When monolayer NbOCl2 in the NbOI2 structure (at +4% strain along the halogen-bridged axis with the other axis held, in a form with the cell's two metals shifted opposite ways, on the polar form's lattice) is calculated with DFT (r2SCAN) (remark: not checked against measurements), the energy relative to the polar form is 6.76 meV per 8-atom cell.

We ran r²SCAN+rVV10 on ML NbOI2 (NbOI2 structure) (at +4% strain along the halogen-bridged axis with the other axis held, in a form with no polar shift, on the polar form's lattice) (remark: not checked against measurements) and found that its energy relative to the polar form is 18.03 meV per 8-atom cell.